ordered Ga0.5Al0.5P0.5As0.5 in R3m; PBEsol on HSE06 bands with spin–orbit coupling; hole mobility at 300 K (in the basal plane): 287.3 cm²/(V s); hole mobility at 300 K (along c): 117.0 cm²/(V s); hole mobility at 300 K (along the stress): 117.0 cm²/(V s); hole mobility at 300 K (across the stress, on average): 287.3 cm²/(V s)